DFT results

Crystal & Case & Method & Remark & Arrhenius activation energy referenced to the adsorbed state at 250 °C [eV] & log10 k_fwd (k_fwd in s⁻¹, adsorbed reactant) at 250 °C & log10 of the back-reaction rate constant in s⁻¹ at 250 °C & log10 of the reactive sticking probability at 250 °C \\
\hline
amorphous SiO2 surface with an OH density of 4.1 nm⁻² & reaction O-H* + Ru(EtCp)2 → O-Ru(EtCp)* + EtCpH (Ru(EtCp)2 = bis(ethylcyclopentadienyl)ruthenium) at a full inhibitor layer of butyltrihydroxysilane (bound by Si(nBu)(OH)3 + H* → SiC4H11O2* + H2O; 2.8 per nm²), less one molecule per cell,, 1.45 nm² supercell, gas pressure 10 Pa & transition-state theory on ωB97M-V//r2SCAN+rVV10 & not checked against measurements; an unconfirmed saddle; one patch of a glass that a learned potential made; the slab has a lower form; with estimated vibrations & 2.38 & -11.8 & 4.9 & -20.3 \\
a-Si3N4 surface bearing 4.3 NH2 groups and 4.3 NH groups per nm² & reaction C3H7Cl2Si* + H2 → C3H8Cl2Si + H* at a full inhibitor layer of trichloro(propyl)silane (bound by Si(nPr)Cl3 + H* → SiC3H7Cl2* + HCl; 2.6 per nm²), 1.16 nm² supercell, gas pressure 10 Pa & transition-state theory on ωB97M-V//r2SCAN+rVV10 & r2SCAN+rVV10 missed its lab check on layers' densities and losses; a higher saddle may lie on the way; its edge-sharing tetrahedra may be unusually reactive; one patch of a glass that a learned potential made; the slab has a lower form & 2.19 & -11.1 & -1.8 & -23.9 \\